{"compound": "surface dissociation step CH3CH(CH3)CH(CH3)CH3* + * → CH3CH(CH3)C(CH3)CH3* + H* on Al/Ru-terminated RuAl(110)", "method": "rev-vdW-DF2", "C-H distance in the transition state (breaking bond) [Å]": 1.65, "magnitude of the transition state's imaginary frequency (rigid slab) [cm-1]": 902, "net Bader charge on the adsorbate in the transition state [e]": -0.21, "zero-point correction to the forward barrier [eV]": -0.15}
{"compound": "reaction [Fe(H2O)6]³⁺ + C6H8N3O2⁻ ⇌ [Fe(C6H9N3O2)(OH)(H2O)3]²⁺ + 2 H2O in aqueous solution", "system": "ligand, in any protonation state: L-histidinate", "method": "ωB97M-V/C-PCM//B3LYP-D4 with no outer waters", "remark": "the same calculation in ωB97M-V/SMD missed its lab check", "log10 of the binding constant at 25 °C": 43.2}
{"compound": "Al3Ni2", "space_group": "No. 164", "system": "W_Al center, most favorable crystallographically distinct site", "method": "r2SCAN", "Bader charge of W [e]": 0.27, "magnetic moment of W [μB]": 0, "relaxation volume [Å³]": 3.1, "shortest W-Ni distance [Å]": 2.41, "shortest W-Al distance [Å]": 2.78}
{"compound": "Al7BN8", "space_group": "No. 8", "system": "Au_B center, ordered alloy", "method": "r2SCAN", "Bader charge of the Au atom (defect charge +2) [e]": 0.81, "Bader charge of the Au atom (defect charge -1) [e]": 0.35, "Bader charge of the Au atom (defect charge -2) [e]": 0.06}